PBEsol predicts that the ZrNH(110) surface (F4̄3m) (slab thickness = 8.8 Å) has a theoretical minimum direct band gap of 1.395 eV.
HSE06 gives CuBiS₂ (Fdd2) a theoretical minimum direct band gap of 1.334 eV. Experiment gives CuBiS2 (Pnma) a band gap of 1.65 eV.
PBEsol predicts that the (100) surface of Sr2Ti2Bi2OF2 (I4/mmm) (4.1 Å film) (remark: doubtful: the gap is so narrow that the bands may be crossed or inverted) has a theoretical minimum direct band gap of 0.380 eV.
HISS+SOC predicts that the SrAg₂S₂(0001) surface (P3̄m1) (slab thickness = 6.9 Å) has a theoretical minimum direct band gap of 2.466 eV.
r2SCAN predicts that a 2D sheet of PbZnTe₂ (P3m1) (2L) has a theoretical minimum direct band gap of 1.448 eV.
LDA predicts that Si (C2/m) has a theoretical minimum direct band gap of 0.554 eV. When Si (diamond, Fd-3m) is measured, the smallest direct gap is 3.4 eV (approximate).
HSE06 predicts that the BaWN₃(110) surface (C2/m) (slab thickness = 14.9 Å) has a theoretical minimum direct band gap of 2.094 eV.
PBEsol predicts that the Cd₂Hg₂SSe₃(112̄0) surface (P3m1) (slab thickness = 4.3 Å) has a theoretical minimum direct band gap of 1.768 eV.
GW (G0W0 from r2SCAN) predicts that the TiSiO₄(100) surface (P4̄2₁m) (slab thickness = 6.6 Å) has a theoretical minimum direct band gap of 5.117 eV.
HSE06 gives Ge₂ZrF₈ (C2/m) a theoretical minimum direct band gap of 5.777 eV.
PBEsol gives RbNaO (P4/nmm) a theoretical minimum direct band gap of 2.340 eV.
HSE06 predicts that the AuAlS₂(101̄0) surface (R3̄m) (slab thickness = 10.2 Å) (remark: doubtful: the gap is so narrow that the bands may be crossed or inverted) has a theoretical minimum direct band gap of 0.132 eV.